Calculated properties

low-density amorphous structure of InGaZnO₄ at 4.75 grams per cubic centimetre, Ga atom (neighbours O at 1.85, 1.86, 2.02 and 2.09 Å; H at 1.72 Å; nearest metal Zn at 2.91 Å; 1.72 Å from the defect) at interstitial H (charge -1; as H on metal; nearest metals Ga at 1.7 Å, Zn at 1.7 Å, Zn at 3.4 Å, In at 3.6 Å and Zn at 3.6 Å); HSE06 ΔSCF on r2SCAN geometries (remark: not checked against measurements; a learned potential made the glass; usually not the lowest form at this charge; without the cell's charged background, about 0.2 eV higher per unit of positive charge); Ga 2p chemical shift in binding energy, referenced to the average of all Ga sites in the defect-free film: -0.53 eV